According to r2SCAN+rVV10, MoO2Cl2 adsorbed on a full inhibitor layer of (dimethylamino)trimethylsilane (bound by SiMe3(NMe2) → SiC5H14N* + ½ H2; 2.0 per nm²) on Rh (111), bare (0.99 nm² cell) (remark: r2SCAN+rVV10's magnetism here may be an artefact) has a shortest distance from the molecule's Cl to the surface's Rh of 2.49 Å, a shortest distance from the molecule's O to the surface's Rh of 2.06 Å, a shortest distance from the molecule's Mo to the surface's Rh of 2.41 Å, a vertical distance of the precursor's Mo above the undisturbed layer's highest heavy atom of -2.4 Å and a net QTAIM (Bader) charge of the adsorbed species of -0.78 e.